Calculated properties

When an O atom (neighbours Ga at 1.83 Å (which has 4 O), Ga at 1.87 Å (4 O), Zn at 2.04 Å (5 O); 2.43 Å from the defect) at interstitial H (charge -1; as H on metal; nearest metals Ga at 1.5 Å, Zn at 2.2 Å, Ga at 2.7 Å, Ga at 3.0 Å and Ga at 3.3 Å) in amorphous Ga-Zn oxide (Ga:Zn = 5:1) is calculated with r²SCAN ΔSCF (remark: not checked against measurements; a learned potential made the glass; usually not the lowest form at this charge; includes a lasting rearrangement of the glass; without the cell's charged background, about 0.2 eV higher per unit of positive charge), the EB(O 1s) − ⟨EB(O 1s, defect-free film)⟩ is -0.21 eV.

When an O atom (bonded to 3 Al at 1.79 to 1.97 Å; 3.6 Å from the defect's centre; 2.5 Å into the amorphous Al2O3 from the interface) at an O vacancy with added 2 H (charge +2; 0.1 Å into the amorphous Al2O3 from the interface) in a stack of a-Al2O3-coated a-InGa3Zn2O8 is calculated with PBEsol ΔSCF on HSE06 geometries (remark: atoms' shifts narrowly missed their lab check; one small model of the interface; includes a wider rearrangement of the stack), the O 1s core-level shift relative to the same atom in the defect-free structure is 0.38 eV, the O 1s initial-state shift referenced to the same atom without the defect is 0.45 eV and the final-state (screening) contribution to the O 1s binding energy shift relative to the same atom in the defect-free structure is -0.07 eV.

When the O atom (of those within 4 Å) whose 1s level changes most at interstitial H (charge -1) in amorphous ternary oxide containing indium and gallium in a mole ratio of 3 to 1 is calculated with LAK ΔSCF on r²SCAN geometries (remark: not checked against measurements; a learned potential made the glass; without the cell's charged background, about 0.2 eV higher per unit of positive charge; some sites may ionize in a larger cell; some sites aren't minima in HSE06; some sites include a lasting rearrangement of the glass; most sites probably have a lower form), the average O 1s chemical shift for oxygen bonded to 4 In (8 sites, relative to the mean oxygen binding energy in the defect-free film) is -0.63 eV and the mean core-level binding-energy shift ΔEB of O 1s (3 sites bonded to 1 In and 2 Ga, zero at the O average of the defect-free film) is 0.20 eV.

We ran HSE06 ΔSCF on r²SCAN geometries on the O atom (of those within 4 Å) whose 1s level changes most at an O vacancy holding one H (charge +1) in amorphous oxide with a metal composition of In:Ga:Zn = 1:3:6 (remark: not checked against measurements; a learned potential made the glass; without the cell's charged background, about 0.2 eV higher per unit of positive charge; some sites include a lasting rearrangement of the glass) and found that its mean O 1s core-level binding-energy shift over the 3 sites bonded to 1 In, 1 Ga and 2 Zn (relative to the O mean in the defect-free film) is 0.45 eV.

We ran PBEsol ΔSCF on r²SCAN+rVV10 geometries on an O atom (in a molecule with no bond to the surface; bonded to H and C; accepting an H bond from O, donating an H bond to O) of intact adsorbed BuOH on (101)-oriented α-cristobalite SiO2 with surface concentrations of 2.4 × 10¹⁴ OSi(CH3)3/cm² and 2.4 × 10¹⁴ OH/cm² (at a coverage of 0.61/nm²) (remark: not checked against measurements; one of several forms of this termination) and found that its core-level O 1s binding-energy shift (relative to O bonded to H and C in gaseous BuOH) is -1.22 eV.

When an O atom (bonded to 3 Zr at 2.06 to 2.35 Å; 2.5 Å from the defect's centre; 3.8 Å into the amorphous Hf0.5Zr0.5O2 from the SiO2/Hf0.5Zr0.5O2 interface nearest the channel's lower face) at an O vacancy (charge +2; 2.8 Å into the amorphous Hf0.5Zr0.5O2 from the SiO2/Hf0.5Zr0.5O2 interface nearest the channel's lower face) in a stack of film of Hf0.5Zr0.5O2 on SiO2-covered Si(001) is calculated with HSE06 ΔSCF (remark: atoms' shifts narrowly missed their lab check; one small model of the interface; atoms move off their sites; the defect has rebonded away from its first site; a final state kept from drawing electrons into an empty level), the O 1s core-level shift relative to the same atom in the defect-free structure is 0.31 eV.

We ran r²SCAN ΔSCF on HSE06 geometries on an O atom (bonded to 2 Ga at 1.84 to 1.93 Å and 1 Hf at 2.14 Å; 3.2 Å from the defect's centre; 0.6 Å into the amorphous InGa3Zn2O8 from the interface) at a Ga vacancy with added H (charge -2; 3.0 Å into the amorphous InGa3Zn2O8 from the interface) in a stack of a-HfO2-coated a-InGa3Zn2O8 (remark: atoms' shifts narrowly missed their lab check; one small model of the interface; includes a wider rearrangement of the stack; an unsure alignment) and found that its O 1s chemical shift from the average binding energy in the bulk-like region of the amorphous InGa3Zn2O8 in the absence of the defect is -0.38 eV.

We ran HSE06 ΔSCF on r²SCAN geometries on an O atom (neighbours Ga at 1.83 Å (which has 4 O), In at 2.08 Å (5 O), In at 2.20 Å (6 O)) in amorphous ternary oxide containing indium and gallium in a mole ratio of 1 to 2 (pristine structure from quench run 3) (remark: not checked against measurements; a learned potential made the glass) and found that its EB(O 1s) − ⟨EB(O 1s, defect-free film)⟩ is -0.55 eV.

When an O atom (of a hydroxyl; neighbours Zn at 2.05 Å (which has 5 O), In at 2.20 Å (6 O); H at 0.969 Å; 0.97 Å from the defect) at interstitial H (charge +1; as a hydroxyl; nearest metals Zn at 2.4 Å, In at 2.6 Å, In at 2.8 Å, In at 2.8 Å and In at 3.4 Å) in amorphous In-Zn oxide (In:Zn = 2:1) is calculated with r²SCAN ΔSCF (remark: a learned potential made the glass; includes a lasting rearrangement of the glass; without the cell's charged background, about 0.2 eV higher per unit of positive charge), the EB(O 1s) − ⟨EB(O 1s, defect-free film)⟩ is 1.40 eV.

We ran r²SCAN ΔSCF on HSE06 geometries on an O atom (bonded to 2 Si at 1.59 to 1.60 Å with an angle of 133°; 3.0 Å from the defect's centre; 1.8 Å into the amorphous SiO2 from the interface at the C face (000-1) of 4H-SiC) at a C dangling bond (backed by three Si) with added F (charge 0; 0.2 Å into the 4H-SiC from the interface at the C face (000-1) of 4H-SiC) in a stack of SiO2 on the polar faces of 4H-SiC (remark: atoms' shifts narrowly missed their lab check; one small model of the interface) and found that its O 1s core-level shift relative to the same atom in the defect-free structure is -0.21 eV.

We ran HSE06 ΔSCF on r²SCAN geometries on an O atom (neighbours Zn at 1.98 Å (which has 4 O), Zn at 2.01 Å (4 O), Zn at 2.02 Å (4 O), Zn at 2.14 Å (4 O), Zn at 2.24 Å (4 O); 2.37 Å from the defect) at an O vacancy (charge +2; the missing O was bonded to 4 Zn; nearest metals Zn at 1.7 Å, Zn at 2.4 Å, Zn at 2.7 Å, Zn at 2.9 Å and In at 3.1 Å) in amorphous In-Zn oxide (In:Zn = 1:5) (remark: not checked against measurements; a learned potential made the glass; includes a lasting rearrangement of the glass; without the cell's charged background, about 0.2 eV higher per unit of positive charge) and found that its EB(O 1s) − ⟨EB(O 1s, defect-free film)⟩ is 0.57 eV.

We ran HSE06 ΔSCF on r²SCAN geometries on an O atom (neighbours Ga at 1.86 Å (which has 4 O), Ga at 1.92 Å (3 O), Ga at 1.98 Å (5 O); 2.4 Å from the defect) at an O vacancy (charge 0; the missing O was bonded to 1 In and 2 Ga; nearest metals In at 1.4 Å, Ga at 1.5 Å, Ga at 2.5 Å, In at 3.4 Å and Ga at 3.6 Å) in amorphous In-Ga oxide (In:Ga = 1:5) (remark: not checked against measurements; a learned potential made the glass) and found that its EB(O 1s) − ⟨EB(O 1s, defect-free film)⟩ is 0.10 eV.

When an O atom (neighbours Ga at 1.92 Å (which has 4 O), Zn at 1.95 Å (4 O), Ga at 2.00 Å (5 O), Ga at 2.01 Å (4 O); 2.87 Å from the defect) at an O vacancy (charge 0; the missing O was bonded to 2 Ga; nearest metals Ga at 1.7 Å, Ga at 1.7 Å, Zn at 2.7 Å, Ga at 2.9 Å and Zn at 3.1 Å) in amorphous In-Ga-Zn oxide (In:Ga:Zn = 1:4:1) is calculated with LAK ΔSCF on r²SCAN geometries (remark: not checked against measurements; a learned potential made the glass), the EB(O 1s) − ⟨EB(O 1s, defect-free film)⟩ is 0.58 eV.

We ran PBEsol ΔSCF on r²SCAN geometries on an O atom (bonded to 4 Hf at 2.12 to 2.29 Å; 4.0 Å from the defect's centre; 4.1 Å into the monoclinic HfO2(010) from the electrode's outer plane) at N on O's site (1.5 Å outside the electrode's outer plane) in a stack of m-HfO2(010) between W(110) electrodes (remark: atoms' shifts narrowly missed their lab check; one small model of the interface; atoms move off their sites) and found that its O 1s core-level shift relative to the same atom in the defect-free structure is -0.10 eV, its O 1s initial-state shift referenced to the same atom without the defect is -0.14 eV and its final-state (screening) contribution to the O 1s binding energy shift relative to the same atom in the defect-free structure is 0.04 eV.

When an O atom (bonded to 3 Al at 1.73 to 1.88 Å; 1.8 Å from the defect's centre; 4.8 Å into the amorphous Al2O3 from the interface) at an O vacancy (charge +2; 4.2 Å into the amorphous Al2O3 from the interface) in a stack of a-ZrO2-coated a-Al2O3 is calculated with HSE06 ΔSCF (remark: atoms' shifts narrowly missed their lab check; one small model of the interface; includes a wider rearrangement of the stack), the O 1s core-level shift relative to the same atom in the defect-free structure is 0.40 eV.

We ran PBEsol ΔSCF on r²SCAN geometries on Ni at the Y position in C-type yttrium sesquioxide (charge +1, on the Y site with 6 O at 2.28 Å, atom: O with 1 Ni at 1.99 Å and 3 Y at 2.33 to 2.36 Å, 2.0 Å from the defect) (remark: such values missed their lab check) and found that its binding-energy shift of the O 1s photoemission peak from its position in the defect-free material is 0.19 eV.

When an O atom (bonded to 3 Al at 1.75 to 1.82 Å; 2.6 Å from the defect's centre; 3.3 Å into the amorphous Al2O3 from the interface at the N face (000-1) of GaN) at interstitial H (charge -1; 3.2 Å into the amorphous Al2O3 from the interface at the N face (000-1) of GaN) in a stack of Al2O3/GaN(0001) is calculated with HSE06 ΔSCF (remark: atoms' shifts narrowly missed their lab check; one small model of the interface; the glass has partly ordered; includes a wider rearrangement of the stack), the O 1s chemical shift from the average binding energy in the bulk-like region of the amorphous Al2O3 in the absence of the defect is -0.99 eV.

We ran r²SCAN ΔSCF on an O atom (neighbours Zn at 2.08 Å (which has 4 O), In at 2.11 Å (4 O), In at 2.11 Å (5 O), In at 2.35 Å (6 O); 1.98 Å from the defect) at an O vacancy (charge +2; the missing O was bonded to 2 In and 2 Zn; nearest metals Zn at 2.1 Å, In at 2.3 Å, In at 2.3 Å, Zn at 2.4 Å and Zn at 3.5 Å) in amorphous oxide with a metal composition of In:Ga:Zn = 2:1:3 (remark: not checked against measurements; a learned potential made the glass; without the cell's charged background, about 0.2 eV higher per unit of positive charge) and found that its EB(O 1s) − ⟨EB(O 1s, defect-free film)⟩ is -0.05 eV.

We ran r²SCAN ΔSCF on r²SCAN+rVV10 geometries on an O atom (in HO2; bonded to O, and to S of the surface) of reacted O3 (split into HO2 (with H from the slab, on S) and HOS (with SH from the slab, on Zn)) on zinc-blende ZnS(110) with one H2S per top-layer Zn, one third dissociated to SH + H (at a coverage of 0.82/nm²) (remark: not checked against measurements; the surface is metastable, as it has a lower form; other products may be lower; less sure, as electrons probably drifted into a level that the hole pulls down) and found that its chemical shift ΔEb of the oxygen 1s binding energy relative to oxygen bonded to oxygen in O3 vapour is -2.31 eV and its O 1s final-state shift with respect to O bound to O in gas-phase O3 is -2.51 eV.

We ran HSE06 ΔSCF on r²SCAN geometries on an O atom (neighbours In at 2.10 Å (which has 5 O), In at 2.12 Å (5 O), In at 2.18 Å (6 O), In at 2.54 Å (6 O)) in amorphous In-Zn oxide (In:Zn = 5:1) (defect-free, quenched sample 4) (remark: not checked against measurements; a learned potential made the glass) and found that its EB(O 1s) − ⟨EB(O 1s, defect-free film)⟩ is -0.26 eV.

We ran HSE06 ΔSCF on r²SCAN geometries on the vacancy–K complex (Va_O–K_Sn) in tetragonal tin(II) oxide (charge +1, atom: O with 3 Sn at 2.13 to 2.18 Å and 1 K at 2.62 Å, 2.6 Å from the defect) (remark: such values missed their lab check) and found that its binding-energy shift of the O 1s photoemission peak from its position in the defect-free material is -0.13 eV.

When an O atom (neighbours Zn at 1.94 Å (which has 4 O), Zn at 1.97 Å (5 O), Zn at 1.99 Å (4 O), Zn at 2.06 Å (4 O)) in amorphous Ga-Zn oxide (Ga:Zn = 1:5) (defect-free, quenched sample 6) is calculated with LAK ΔSCF on r²SCAN geometries (remark: not checked against measurements; a learned potential made the glass), the EB(O 1s) − ⟨EB(O 1s, defect-free film)⟩ is 0.05 eV.

We ran r²SCAN ΔSCF on an O atom (neighbours Zn at 1.93 Å (which has 4 O), Zn at 1.96 Å (4 O), Ga at 2.00 Å (5 O), Ga at 2.08 Å (5 O); 2.51 Å from the defect) at interstitial H (charge -1; as H on metal; nearest metals Ga at 1.6 Å, Zn at 2.3 Å, Zn at 2.4 Å, Ga at 2.7 Å and Zn at 3.1 Å) in amorphous In-Ga-Zn oxide (In:Ga:Zn = 1:3:2) (remark: not checked against measurements; a learned potential made the glass; usually not the lowest form at this charge; without the cell's charged background, about 0.2 eV higher per unit of positive charge) and found that its EB(O 1s) − ⟨EB(O 1s, defect-free film)⟩ is -0.38 eV.

We ran r²SCAN ΔSCF on r²SCAN+rVV10 geometries on an O atom (bonded to H and C) of intact adsorbed acetic acid on clean In0.5Ga0.5As(110) (at a coverage of 0.69/nm²) (remark: not checked against measurements; the alloy is an ordered stand-in; less sure, as electrons probably drifted into a level that the hole pulls down) and found that its ΔBE(O 1s) vs. O bonded to H and C in AcOH(g) is -1.37 eV and its final-state (core-hole screening) contribution to ΔEB(O 1s), ref. O bonded to H and C in gaseous AcOH is -2.45 eV.